Computed values

Ti2Ni3Al [P4/mmm] | r2SCAN meta-GGA | Ni–Al nearest-neighbor distance: 2.52 Å | Ti–Ni nearest-neighbor distance: 2.56 Å
NaWBr6 [C2/c] | r2SCAN+U+rVV10 | distance to the convex hull: 25 meV per atom | density: 4.74 g cm⁻³
Ba2MnTiO6 [Fm-3m] | r2SCAN+U | ΔH_f: -2.92 eV per atom
Na2CdS2O8 [C2/c, No. 15] | r2SCAN meta-GGA | distance to the convex hull: 0.0 meV per atom | E_coh: 4.23 eV per atom | density: 3.60 g cm⁻³
Ta2ScB6 [P6/mmm, No. 191] | r2SCAN meta-GGA | principal component of the electric field gradient at the scandium site: 0.92 ×10²¹ V/m² | scandium electric field gradient (EFG) asymmetry parameter: 0.00 | Sc quadrupolar coupling constant C_Q (absolute value): 4.91 MHz | maximum scandium nuclear quadrupole resonance (NQR) frequency: 1.05 MHz | principal component of the electric field gradient at the tantalum site: 12.1 ×10²¹ V/m² | tantalum electric field gradient (EFG) asymmetry parameter: 0.00
La8AsTe4S3 [R-3m, No. 166] | r2SCAN+rVV10 | Re(ε) at 633 nm: 0.73 | optical dielectric constant (imaginary part, 633 nm): 2.5
TaTiN [Pnma, No. 62] | HSE06 hybrid DFT | theoretical VBM–CBM gap: 0.00 eV
Ti3BBi [Cmcm, No. 63] | r2SCAN meta-GGA | Fermi-level DOS projected onto Ti 3d orbitals (per eV per Ti atom): 1.00 | Fermi-level DOS projected onto B 2p orbitals (per eV per B atom): 0.087 | Fermi-level DOS projected onto Bi 6s orbitals (per eV per Bi atom): 0.007 | Fermi-level DOS projected onto Bi 6p orbitals (per eV per Bi atom): 0.15
BaZnBe2(BO3)2F2 [P-3] | r2SCAN meta-GGA | Zn quadrupolar coupling constant C_Q (absolute value): 7.14 MHz | maximum zinc nuclear quadrupole resonance (NQR) frequency: 2.14 MHz | principal component of the electric field gradient at the beryllium site: 0.33 ×10²¹ V/m² | beryllium electric field gradient (EFG) asymmetry parameter: 0.00 | Be quadrupolar coupling constant C_Q (absolute value): 0.418 MHz | maximum beryllium nuclear quadrupole resonance (NQR) frequency: 0.209 MHz
GaIn2Au [R3m, No. 160] | r2SCAN meta-GGA | principal component of the electric field gradient at the gallium site: -1.96 ×10²¹ V/m² | gallium electric field gradient (EFG) asymmetry parameter: 0.00 | Ga quadrupolar coupling constant C_Q (absolute value): 8.09 MHz | maximum gallium nuclear quadrupole resonance (NQR) frequency: 4.05 MHz
Cm2Ti2O5S2 [I4/mmm, No. 139] | r2SCAN meta-GGA | Ti–O nearest-neighbor distance: 1.79 Å | nearest-neighbour distance d(Cm–O): 2.50 Å | nearest-neighbour distance d(Cm–S): 2.84 Å
GaTi6As2 [P-62m, No. 189] | r2SCAN meta-GGA | interband contribution to ε_2 at 3 eV: 17 | interband contribution to ε_2 at 5 eV: 8.5